First-principles data

r²SCAN predicts that the (3-1-21) rhombohedral Co4Ge3Sb6Se3 surface (space group R-3, rhombohedral) (without spin polarization) has a surface energy of 0.94 J/m².

r²SCAN gives rhombohedral ScZrNb3C3N2 (space group R3m, rhombohedral) (spin-orbit: if heavy) a logarithmic mean energy of the phonons that couple in r2SCAN, with any correction for spin-orbit coupling of 22.1 meV, a London penetration depth without defects in r2SCAN, with any correction for spin-orbit coupling of 67 nm, a coherence length without defects in r2SCAN, with any correction for spin-orbit coupling of 21 nm, a spread of the superconducting gap over the Fermi surface in r2SCAN, with any correction for spin-orbit coupling of 56 % and a product of λ and the phonons' mean square energy in r2SCAN, with any correction for spin-orbit coupling of 1310 meV².

r2SCAN+U predicts that monoclinic Tl2CuAsO4 (space group P21/c, monoclinic) has a shear modulus of 10 GPa and a Young's modulus of 27 GPa.

Meep, on r2SCAN gives tetragonal Ba6Bi3O2 (space group I4/mmm, tetragonal) a wire-grid extinction ratio at 365 nm of 16.9 dB and a wire-grid transmittance at 365 nm of 70 %.

r²SCAN gives tetragonal CuAlSi2As4 (space group I-4, tetragonal) a volume of 21.1 Å³ per atom.

r2SCAN+rVV10 gives K2(NO3)(N3) (space group Pca21) an energy of formation of -0.72 eV per atom.

r²SCAN predicts that monoclinic TiNbVO6 (space group P21, monoclinic) has a lowest optical vibration at Γ of 54 cm⁻¹.

r²SCAN predicts that monoclinic Sn4O7 (space group P2/m, monoclinic) (temperature: 300) has a share of the heat-carrying phonons' scattering that is by four-phonon collisions at 300 K by the Boltzmann equation in r2SCAN of 5.0 % and a free path beyond which half of the heat is carried at 300 K by the Boltzmann equation in r2SCAN of 41.5 nm.

HSE predicts that rhombohedral MgGa2Se2Br2 (space group R-3m, rhombohedral) has a calculated band gap of 2.46 eV.

G0W0@r2SCAN, with spin-orbit coupling where it matters, averaged at 300 K, over all directions predicts that zinc metagermanate ilmenite has a mean hole mass by G0W0 of 2.72 mₑ.

r²SCAN gives rhombohedral Ti6Nb2CN7 (space group R-3m, rhombohedral) a bulk modulus of 297 GPa.

r2SCAN+rVV10 gives rhombohedral K2BaMo2O8 (space group R-3m, rhombohedral) a calculated band gap of 4.86 eV.

r²SCAN predicts that tetragonal ZnAu2O2 (space group P41212, tetragonal) has a volume of 14.5 Å³ per atom.

r²SCAN predicts that the (210) orthorhombic LaIrSb3 surface (space group Pbcm, orthorhombic) has a surface energy of 0.86 J/m².

r2SCAN+U gives InV7O18 (space group P-1) (remark: the magnetic order is undecided) a largest atomic moment of 1.39 μB, a magnetisation of 0.06 T and a lead of parallel spins over the best other order of 0.0 meV per magnetic atom.

r2SCAN+rVV10 predicts that hexagonal Mg3Se2S (space group P63/mmc, hexagonal) has a bulk modulus of 72 GPa.

r²SCAN gives the (110) tetragonal NbWGeSi3 surface (space group P4mm, tetragonal) a work function of 4.17 eV.

r²SCAN predicts that Ca6Ti3Ta5N14 (space group P2/m) has a net moment of 0.00 μB per atom.

HSE06, on the structure from r2SCAN, of the electrons alone, at long wavelengths gives monoclinic GdBiFe2O6 (space group P21/m, monoclinic) a birefringence in HSE06 of 0.047 and a refractive index in HSE06 of 2.440.

r2SCAN+rVV10 gives orthorhombic Au3Sn (space group Pmmn, orthorhombic) an energy of formation of -0.02 eV per atom.

Boltzmann equation in PET-OMat, on a structure that the potential relaxed and DFT didn't predicts that Mg3NiO4 (space group Pm-3m) (temperature: 300) has a share of the lattice thermal conductivity that is tunnelling between modes at 300 K by the Boltzmann equation in a learned potential of 2.22 %, a share of the heat-carrying phonons' scattering that is by four-phonon collisions at 300 K by the Boltzmann equation in a learned potential of 7.4 %, a free path beyond which half of the heat is carried at 300 K by the Boltzmann equation in a learned potential of 98.2 nm, a lattice thermal conductivity along a at 300 K by the Boltzmann equation in a learned potential of 26.88 W/(m K), a lattice thermal conductivity along b at 300 K by the Boltzmann equation in a learned potential of 26.88 W/(m K) and a lattice thermal conductivity along c at 300 K by the Boltzmann equation in a learned potential of 26.88 W/(m K).

r2SCAN+rVV10 gives the (110) orthorhombic BaTe2O6 surface (space group Cmcm, orthorhombic) a surface energy of 0.80 J/m².

r²SCAN gives tetragonal BaNi2P2 (space group I4/mmm, tetragonal) a net moment of 0.00 μB per atom.

r2SCAN+rVV10 predicts that Cs3InBi2 (space group Ibam) has an energy of formation of -0.54 eV per atom.

r²SCAN predicts that orthorhombic Sc3CuAl7Ge (space group Pmmm, orthorhombic) has an energy of formation of -0.46 eV per atom.

r2SCAN+rVV10 gives the (30-1) monoclinic Zn6GaAlSb4Te5 surface (space group P21, monoclinic) a surface energy of 0.57 J/m².

r2SCAN+rVV10 gives Cd2GaAsS2 (space group Pmn21) a density of 4.99 g/cm³, an energy above competing phases of 11 meV/atom and a cohesive energy of 3.14 eV/atom.

HSE predicts that trigonal CdIn3AsSe4 (space group P3m1, trigonal) has a complexity factor of the electrons in HSE06 of 0.9, an electron mass in HSE06, in the lightest direction of 0.09 mₑ, an electron mass in HSE06, in the heaviest direction of 0.12 mₑ, a least vertical distance from the electrons' band to the next, near its edge, in HSE06 of 1.25 eV, an assured complexity factor of the electrons in HSE06 of 0.9 and an assured density-of-states mass of the electrons in HSE06 of 0.09 mₑ.

HSE predicts that HgCd3Se4 (space group P-4m2) has a calculated least direct gap of 1.04 eV.

r²SCAN predicts that rhombohedral La4Hf3O12 (space group R-3, rhombohedral) has a shear modulus of 81 GPa and a Young's modulus of 206 GPa.

r2SCAN+rVV10 gives the (0001) hexagonal Y(O2)F surface (space group P-6m2, hexagonal) (remark: perhaps lowered by a distortion) a surface energy of 0.39 J/m².

r²SCAN gives the (121) monoclinic bismuth niobate surface (space group C2/c, monoclinic) a surface energy of 0.54 J/m².